With SevenNet-0 (machine-learned potential), we obtain for Ba₅Sb₂OTe (#123) (remark: without LO-TO splitting) a highest optical phonon frequency at Γ of 233 cm-1.
With PBEsol+DMFT, we obtain for Co₄PtNi (#191) (at 3 GPa) a largest screened d-shell local moment in the paramagnetic phase of 1.128 μ_B, a largest equal-time local magnetic moment of any d shell of 1.727 μ_B and a quasiparticle mass enhancement 1/Z of 2.794.
Calculations on Nb₆WAl (#200) with PET-MAD-S 1.6 (machine-learned potential) yield a longitudinal sound velocity v_l (polycrystalline) of 4.751 km/s, a polycrystalline transverse sound velocity of 2.166 km/s and a Θ_D (elastic) of 278.7 K.
Calculations on TiGeTe (P4/nmm) with HSE06 yield a bulk modulus B of 102 GPa.
With r2SCAN, we obtain for Mg₃Te₂S (#9) (at 1 GPa) a longest center-to-vertex distance in the Te coordination polyhedron of 2.788 angstrom and a volumetric strain of -2.171 %.
With HSE06, we obtain for Sn2Si2CGe3 (Amm2) (-4.5% uniaxial strain along [001], other dimensions held) a frequency of the lowest Γ-point optical mode (negative values denote imaginary frequencies) of 45.73 cm-1.
With PBEsol, we obtain for Cd₃ZnSe₄ (#160) a cell volume per atom of 27 Å³/atom.
Calculations on TaPd₂Ni (#123) ((001)-plane biaxial strain: -3.6%, cell clamped out of plane) with HSE03 (remark: without LO-TO splitting) yield a highest optical phonon frequency at Γ of 271 cm-1.